CdMg2O3 [P3m1] / rVV10+SOC / calculated smallest direct gap 0.970 eV
CsBrF2 [R-3m], -1.5% biaxial strain in the (0001) plane / RS-DDH / calculated smallest direct gap 6.875 eV